Simulation summary

| crystal | symmetry | functional | computed band gap [eV] |
|---|---|---|---|
| Tl2Cr5Ti | P-4m2 | HSE06 | 0.00 |